First-principles data

formula; space group; functional; phonon free energy at 50 K [meV per atom]; phonon free energy at 100 K [meV per atom]; phonon free energy at 200 K [meV per atom]; phonon free energy at 298 K [meV per atom]; phonon free energy at 600 K [meV per atom]; phonon free energy at 1000 K [meV per atom]
Nb3Bi; Pm-3n; DFT-r2SCAN; 29; 25; 6; -24; -160; -400
monoclinic wolframite NbScO4; -; DFT-r2SCAN; 71; 70; 62; 48; -31; -190
alpha-N; Pa-3; r2SCAN+rVV10; 82; 72; 37; -7; -181; -463
wurtz-stannite SnCdAg2S4; -; r2SCAN+rVV10; 30; 23; -1; -36; -185; -443
BaCu2F8; C2; DFT-r2SCAN; 51; 47; 32; 8; -105; -311
Cs2Sn(IO3)6; R-3; DFT-r2SCAN; 59; 56; 41; 17; -92; -292
GaNi2Y2; Immm; DFT-r2SCAN; 25; 20; -2; -35; -181; -435
BaIn2Te4; Cccm; r2SCAN+rVV10; 16; 7; -25; -69; -248; -547
AuYTe2; R3m; r2SCAN+rVV10; 17; 9; -23; -66; -242; -537
ordered In0.25Ga0.75N; P3m1; DFT-r2SCAN; 73; 71; 63; 48; -33; -194
PtTe2F; C2/m; r2SCAN+rVV10; 27; 22; 0.0; -34; -180; -434
ordered RhTeI0.5Br0.5; Cm; r2SCAN+rVV10; 25; 20; -3; -38; -187; -445
Si7C; P-43m; DFT-r2SCAN; 69; 69; 62; 48; -29; -187
NaPdPS4; I4/mcm; DFT-r2SCAN; 44; 40; 23; -3; -124; -342
GaZnAgSe3; Cm; r2SCAN+rVV10; 26; 20; -5; -40; -192; -454
ScCuTe2; C2/m; r2SCAN+rVV10; 23; 17; -7; -43; -198; -463
HgC4N2H4Cl2; C2/m; r2SCAN+rVV10; 169; 166; 155; 140; 67; -70
NaCl-type GaTe; -; DFT-r2SCAN; 16; 8; -23; -66; -243; -537
BeTl2Br4; P21/m; r2SCAN+rVV10; 21; 11; -23; -69; -251; -552
In2FeSe4; I-42m; r2SCAN+rVV10; 25; 19; -5; -40; -193; -454
CsCd4P3; P4/mmm; r2SCAN+rVV10; 23; 16; -11; -49; -210; -483
W2AlNaO8; C2/c; DFT-r2SCAN; 74; 72; 61; 43; -47; -220
VMg2N3; Cmc21; DFT-r2SCAN; 81; 80; 75; 63; -6; -151
Y2BaF8; C2/m; DFT-r2SCAN; 46; 44; 31; 9; -99; -300